ωB97M-V/SMD//B3LYP-D4 gives the aqueous cleavage of the Si-C bond of Si(OH)F2-CH2SiH3 (a cluster model of SiC or SiCO) by F⁻ with NH4⁺ (3 additional explicit water molecules, 1 M preassociated etchant, associative pathway) (remark: this method missed its lab check; B3LYP-D4 and ωB97M-V disagree, so the saddle may be misplaced) an effective activation Gibbs energy at 25 °C (maximum rise above the lowest preceding minimum, reactants included) of 135.7 kJ/mol and a log₁₀(k_TST/s⁻¹) per bond (25 °C, [preassociated etchant] = 1 M) of -11.0. optB88-vdW//rev-vdW-DF2 predicts that loss of one Cl from SiCl3OC(CH3)(CHC(CH3)(O))* to form SiCl2OC(CH3)(CHC(CH3)(O))* and Cl* on mixed Co/Si-terminated CoSi2(110) (remark: the same calculation in rev-vdW-DF2 missed its lab check; DFT didn't follow the whole path) has a transition-state energy referenced to the vapor-phase reactant of -1.40 eV. DD-r²SCAN gives Pt_Zn in wurtzite ZnO (overall spin moment 0 μB when the defect charge is 0, 1 μB when it is -1, metastable arrangement when it is 0) an E(0/-) - E_VBM of 2.57 eV and an E_CBM - E(0/-) of 0.78 eV. r²SCAN on HSE06 geometries predicts that Ag_Hf in monoclinic HfO2 (P21/c) (charge 0, spin 1/2, about C1 symmetry, nucleus: Hf with 7 O at 2.07 to 2.16 Å, 2.07 Å from the atom with the most spin) (remark: the isotropic part lacks core polarization) has an isotropic component of the ¹⁷⁷Hf hyperfine tensor of -23.6 MHz and a ¹⁷⁷Hf anisotropic hyperfine parameter b (A∥ = a + 2b) of 0.67 MHz.